Calculated properties

optB86b-vdW on r2SCAN geometries gives gallium at the nitrogen position in TiN [Fm-3m] (remark: not checked against measurements) a solution energy (against bulk Ga and N2) of 7.34 eV. r2SCAN on r2SCAN+rVV10 geometries predicts that one Cl2 molecule in amorphous SiO2 with one OH group to six Si (modelled as Si36O75H6) (at one cell's lowest site, centred 2.95 Å from the nearest atom of the undisturbed glass, closest contact Cl to O 2.91 Å) (remark: not checked against measurements; the glass is a bond-switching model) has a solution energy (from the free gas, negative if bound) of 0.11 eV. PBEsol on r2SCAN geometries gives an indium interstitial in Ni3Si [Pm-3m] (remark: not checked against measurements; a lower, disordered structure isn't counted; it pushes an atom of Ni off its site) a solution energy (against bulk In) of 5.09 eV. r²SCAN predicts that an Bi atom dissolved interstitially in amorphous Ru80P20 (inserted into the largest voids, then relaxed, average over sites) (remark: not checked against measurements; a learned potential made the glass) has a solution energy (against bulk Bi) of 2.28 eV. optB86b-vdW on r2SCAN geometries gives Pt on N's site in WN [Pm-3m] (rich limits set by the pure elements or spontaneous vacancies, ignoring other compounds) (remark: not checked against measurements) a solution energy (W-rich, Pt from bulk Pt) of 3.18 eV and a solution energy (N-rich, Pt from bulk Pt) of 4.27 eV. PBEsol on r2SCAN geometries predicts that an osmium interstitial in MoP [P-6m2] (remark: not checked against measurements) has a solution energy (against bulk Os) of 6.81 eV. RPBE on r2SCAN geometries predicts that a substitutional copper dopant in Au [Fm-3m] (remark: not checked against measurements) has a solution energy (against bulk Cu) of -0.04 eV. RPBE on rescaled r2SCAN geometries predicts that the bound C–vacancy pair, with the vacancy on the Ta site, in TaB2 [P6/mmm] (C in 3-fold B coordination, displaced host B, vacancy-formation cost included, C sourced from CH4 → H2 release, removed Ta to elemental Ta) (remark: not checked against measurements; the real crystal is probably full of vacancies, unlike this ideal one) has a solution energy (without zero-point energy) of 5.94 eV and a solution energy (with zero-point energy from r2SCAN) of 5.43 eV. optB86b-vdW on r2SCAN geometries gives gold at the vanadium position in AlV2C [P6_3/mmc] (remark: not checked against measurements) a solution energy (against bulk Au and bulk V) of 3.16 eV. r²SCAN predicts that an oxygen interstitial in NiSi2 [Fm-3m] (most stable position, O coordination: 2 Si + 1 Ni, O precursor: H2O, by-product: H2) (remark: not checked against measurements) has a solution energy (without zero-point energy) of 1.48 eV and a solution energy (with zero-point energy) of 1.27 eV. PBEsol on r2SCAN geometries gives cobalt at the aluminum position in AlOs [Pm-3m] (rich limits from the elemental reference phases or the onset of spontaneous vacancy formation, neglecting secondary compound phases) (remark: not checked against measurements) a solution energy (Os-rich, Co from bulk Co) of 0.88 eV and a solution energy (Al-rich, Co from bulk Co) of 1.58 eV. RPBE on r2SCAN geometries gives tantalum at the titanium position in TiSi2 [Cmcm] (remark: not checked against measurements) a solution energy (against bulk Ta and bulk Ti) of 0.68 eV. HSE06 on r2SCAN geometries gives a single Ir impurity atom in amorphous BN with sp² bonding (defect charge -1, EF at mid-gap, mean over cells (lowest-energy site in each)) (remark: not checked against measurements; the glass is a bond-switching model; the glass settled further in some cells) a solution energy (against a free Ir atom) of -4.14 eV. r²SCAN gives an Zr atom dissolved interstitially in amorphous HfO2 (defect charge +1, EF at mid-gap, mean over cells (lowest-energy site in each)) (remark: not checked against measurements; a learned potential made the glass; charge or spin leaves the guest in some cells) a solution energy (against bulk Zr) of -0.59 eV and a solution energy (against a free Zr atom) of -6.26 eV. PBEsol on r2SCAN geometries gives an Si atom dissolved interstitially in amorphous Ru72B28 (inserted into the largest voids, then relaxed, average over sites) (remark: not checked against measurements; a learned potential made the glass) a solution energy (against bulk Si) of -0.75 eV and a solution energy at the easiest hop's saddle (against bulk Si) of 0.54 eV. PBEsol on r2SCAN geometries gives Ga on Si's site in ZrSi2 [Cmcm] (the lowest of the inequivalent sites, rich limits set by the pure elements or spontaneous vacancies, ignoring other compounds) (remark: not checked against measurements) a solution energy (Zr-rich, Ga from bulk Ga) of -1.16 eV and a solution energy (Si-rich, Ga from bulk Ga) of -0.02 eV. PBEsol on r2SCAN geometries gives an Mo atom dissolved interstitially in amorphous TeO2 (defect charge +4, EF at mid-gap, mean over cells (lowest-energy site in each)) (remark: not checked against measurements; a learned potential made the glass) a solution energy (against bulk Mo) of -1.09 eV and a solution energy (against a free Mo atom) of -8.21 eV. r²SCAN predicts that a vanadium interstitial in Ti5Si3 [P6_3/mcm] (remark: not checked against measurements) has a solution energy (against bulk V) of 2.54 eV. r²SCAN predicts that a substitutional gallium dopant in Os [P6_3/mmc] (remark: not checked against measurements) has a solution energy (against bulk Ga) of 0.82 eV. PBEsol on r2SCAN geometries gives rhodium at the zirconium position in ZrN [Fm-3m] (remark: not checked against measurements) a solution energy (against bulk Rh and bulk Zr) of 4.85 eV. optB86b-vdW on r2SCAN geometries gives Fe on Nb's site in NbSi2 [P6222] (remark: not checked against measurements) a solution energy (against bulk Fe and bulk Nb) of 1.84 eV. PBEsol on r2SCAN geometries predicts that a palladium interstitial in NbB2 [P6/mmm] (remark: not checked against measurements; it pushes an atom of B off its site) has a solution energy (against bulk Pd) of 6.90 eV. r²SCAN gives the bound N–vacancy pair, with the vacancy on the W site, in W2C [P-31m] (N coordination: 5 W + 2 C, incl. E_f of the W vacancy, μ_N from N2(g), μ_W from elemental W) (remark: not checked against measurements) a solution energy (without zero-point energy) of 1.35 eV and a solution energy (with zero-point energy) of 1.38 eV. r2SCAN+rVV10 on r2SCAN geometries predicts that an interstitial Fe atom in organosilicate glass (SiCOH) with 25% CH2 bridges (charge 0 e, most stable site in each amorphous cell, cell-averaged) (remark: not checked against measurements; the glass is a bond-switching model) has a solution energy (against bulk Fe) of 3.08 eV and a solution energy (against a free Fe atom) of -1.81 eV. r2SCAN+rVV10 predicts that one He atom in amorphous phase of Sc2O3 (min.-energy site, 1 cell, d(center–nearest atom) = 2.1 Å in pristine glass, min. contact d(He···Sc) = 2.14 Å) (remark: not checked against measurements; a learned potential made the glass) has a solution energy (from the free gas, negative if bound) of 0.53 eV and a zero-point correction to the solution energy of 0.07 eV. PBEsol on r2SCAN geometries predicts that an Ni atom dissolved interstitially in amorphous HfSiO4 (charge 0 e, most stable site in each amorphous cell, cell-averaged) (remark: not checked against measurements; a learned potential made the glass) has a solution energy (against bulk Ni) of 1.83 eV and a solution energy (against a free Ni atom) of -3.63 eV. r²SCAN gives an Ag atom dissolved interstitially in amorphous Ru46W28N26 (inserted into the largest voids, then relaxed, average over sites) (remark: not checked against measurements; a learned potential made the glass; the glass settled further at some sites) a solution energy (against bulk Ag) of 1.22 eV. PBEsol on r2SCAN geometries predicts that a lithium interstitial in RhSi [Pnma] (remark: not checked against measurements) has a solution energy (against bulk Li) of 1.02 eV. r²SCAN gives a cadmium interstitial in Ti2CN [I4_1/amd] (ordered phase of the alloy) (remark: not checked against measurements; it pushes an atom of N off its site) a solution energy (against bulk Cd) of 12.07 eV. optB86b-vdW on r2SCAN geometries predicts that a silicon interstitial in ZrC [Fm-3m] (remark: not checked against measurements) has a solution energy (against bulk Si) of 5.00 eV. optB86b-vdW on r2SCAN geometries gives a substitutional beryllium dopant in Zr [P6_3/mmc] (remark: not checked against measurements) a solution energy (against bulk Be) of 0.69 eV. r2SCAN+rVV10 on r2SCAN geometries gives an Au atom dissolved interstitially in amorphous HfO2 (charge 0 e, most stable site in each amorphous cell, cell-averaged) (remark: not checked against measurements; a learned potential made the glass) a solution energy (against bulk Au) of 2.64 eV and a solution energy (against a free Au atom) of -1.17 eV.